DFT results

WTe2, sheet, +0.5% biaxial strain in its plane | HSEsol (remark: doubtful: the step to a band edge, which was taken from another method's bands, may not hold here) | calculated energy gap 1.67 eV
ordered Ta₀.₅Nb₀.₅Ru (P4/mmm, no. 123), (001) biaxial strain, ε = -3.6% | GGA-PBE | calculated energy gap 0.00 eV
ordered Hf₀.₄Zr₀.₆O₂ (I4/mmm, no. 139), (001) biaxial strain, ε = +3% | r²SCAN | calculated energy gap 3.35 eV
Ba₂OI₂ (Cmmm, no. 65) | HSE | calculated energy gap 3.67 eV
Cd₃S₂Se (I4̄m2, no. 119) | LDA | calculated energy gap 0.72 eV
GaAgRe₂ (P4/mmm, no. 123) | GGA-PBE | calculated energy gap 0.00 eV
GeZnO2 (P3m1) | r²SCAN | calculated energy gap 0.31 eV
CSi4 (C2) | HSE06@PBE | calculated energy gap 1.04 eV [lab value: Si0.8C0.2 (alloy, amorphous): band gap = 2.0 eV (film, plasma-deposited from SiH4 and C2H4)]
TaMoS3Te (P3m1) | PBE+D3(BJ) | calculated energy gap 0.00 eV
AgIn₂Au₃ (C2/m, no. 12), at a pressure of 6 GPa | rev-vdW-DF2 | calculated energy gap 0.00 eV
NbBiS₂Se₂, isolated sheet, strained +3% along both in-plane axes | HSE06@PBE | calculated energy gap 1.31 eV
alpha-quartz SiO2 (P3221), +1.5% biaxial strain in the (11-20) plane, other dimensions held | GGA-PBE | calculated energy gap 5.83 eV [lab value: unstrained SiO2 (quartz, P3121): band gap = 9.0 eV (approximate)]
scheelite WSrO₄ (I4₁/a, no. 88), biaxially strained by -4.5% in the (001) plane, cell otherwise fixed | HSE06@PBE | calculated energy gap 6.31 eV
Al₄ZnCdO₈ (F4̄3m, no. 216) | mBJ | calculated energy gap 4.91 eV
WCu (P4/mmm) | GGA-PBE | calculated energy gap 0.00 eV
ScTi3C4 (Cmmm), on the lattice of ScTi3N4 | AM05+U | calculated energy gap 0.00 eV
t-HfO₂ | GW (G0W0@LDA) | calculated energy gap 6.51 eV [lab value: HfO2 (phase not stated): band gap = 5.8 eV]
rock salt InN, lattice fixed to that of ZrN | GGA-PBEsol | calculated energy gap 0.45 eV [lab value: unstrained InN (P63mc): band gap = 0.7 eV (approximate)]
ZnPbSSe (P3m1, no. 156) | HSE06@PBE | calculated energy gap 1.40 eV
Ba2CaAs2 (Cmc21), +1.2% biaxial strain in the (001) plane | HSE06@PBE | calculated energy gap 1.60 eV
Cu2GaScO4 (P-3m1), on the lattice of Cu2GaAlO4 | HSE | calculated energy gap 3.07 eV
NbZr₂Hf₂N₅ (R3m, no. 160), (0001) biaxial strain, ε = -3% | GGA-PBE | calculated energy gap 0.00 eV
tetragonal YOCl (P4/nmm, no. 129), [001]–[100] shear strain: +2.25% | GGA-PBE | calculated energy gap 5.13 eV
anti-Ruddlesden–Popper Bi₂Ca₄O, ε_[001] = +3%, uniaxial | GGA-PBEsol | calculated energy gap 0.78 eV
ordered PdSi₀.₂₅Ge₀.₇₅ (P2₁/m, no. 11) | GGA-PBEsol | calculated energy gap 0.00 eV
D022 Al₃Ta (I4/mmm, no. 139), at a pressure of 8 GPa | GGA-PBE | calculated energy gap 0.00 eV [lab value: Al3Ta (I4/mmm) at ambient pressure: band gap = 0 eV (metallic, no gap)]
YLaO₃ (C2/m, no. 12), (001) biaxial strain, ε = -3% | PW91 | calculated energy gap 3.79 eV
HfZr₂O₆ (P3̄m1, no. 164) | GGA-PBE | calculated energy gap 3.39 eV
Au₄LaNaO₈ (I4̄, no. 82) | HSE06@PBE | calculated energy gap 3.23 eV
Ca2TiSnO6 (P4/mmm) | GGA-PBE | calculated energy gap 1.84 eV
ordered BaTe₀.₂₅Se₀.₇₅ (Pm3̄m, no. 221) | LDA | calculated energy gap 1.97 eV
L12 Cu₃Au (Pm3̄m, no. 221), ε_[001] = +2%, uniaxial | AM05 | calculated energy gap 0.00 eV [lab value: unstrained Cu3Au (Pm-3m): band gap = 0 eV (a metal, no gap)]